Calculated properties

Task: estimate the rSCAN result for thortveitite (scandium disilicate).
Answer: computed band gap 4.90 eV

Task: estimate the PET-MAD-S 1.6+D3(BJ) (machine-learned potential) result for wurtzite BeO (space group P63mc) (+1.5% biaxial strain in the (11-20) plane).
Answer: energy relative to the unstrained cell 4.695 meV/atom and mean in-plane stress, positive in tension 7.369 GPa

Q: What does PBEsol give for CoCuAl$_{2}$ (space group P4/mmm)?
A: The lowest optical phonon at the zone centre (negative if imaginary) is 105.4 cm⁻¹, the resistivity from phonons at 300 K (in the basal plane) is 11.44 μΩ cm, the resistivity from phonons at 300 K (along c) is 16.96 μΩ cm, the electron-phonon coupling constant λ is 0.336 and the electrons' mean free path at 300 K is 9.083 nm.

Task: estimate the PET-OMat-S (machine-learned potential) result for GeSn$_{2}$ (space group P3m1).
Answer: lowest optical phonon at the zone centre (negative if imaginary) 24.67 cm⁻¹

Q: What does PET-MAD-S 1.6 (machine-learned potential) give for Ag2CdSiS3Te (space group Cm)?
A: The lowest optical phonon at the zone centre (negative if imaginary) is 40.59 cm⁻¹.

Task: estimate the PET-OMat-S (machine-learned potential) result for Nb$_{4}$Co (space group Fmmm).
Answer: volume 16.7 Å³/atom

Task: estimate the r2SCAN result for SrAlGaS$_{4}$ (space group I222) (remark: doubtful).
Answer: electron effective mass 0.54 m_e

Task: estimate the r2SCAN result for ordered Mg$_{0.5}$Cd$_{0.5}$S$_{0.5}$Te$_{0.5}$ (space group R3m) (+2% biaxial strain in (0001), no Poisson relaxation).
Answer: energy relative to the unstrained cell 6.916 meV/atom and mean in-plane stress, positive in tension 1.989 GPa

Task: estimate the HSE06 result for CsPbSe3 (space group P-1).
Answer: computed band gap 1.30 eV

Q: What does HISS+SOC give for SnSi$_{3}$CGe$_{3}$ (space group Pmm2)?
A: The volume is 19.3 Å³/atom.

Task: estimate the LDA result for Ca$_{4}$PdZn (space group P4/mmm).
Answer: volume 26.6 Å³/atom

Task: estimate the r2SCAN result for ordered MgS$_{0.2}$Te$_{0.8}$ (space group R3m).
Answer: formation energy -1.14 eV/atom